DFT results

Formula & Space group & System & Method & Refractive index n at 589 nm with SOC (below the direct band gap) & Birefringence at 589 nm (if below the direct band gap, with SOC) \\
\hline
Lu2TeS2 & Immm & gap: HSE06, wavelength: 589, thickness: 500 & r2SCAN with spin-orbit coupling, by independent particles and with the shift to HSE06's gap, at 589 nm & 2.81 & 0.429 \\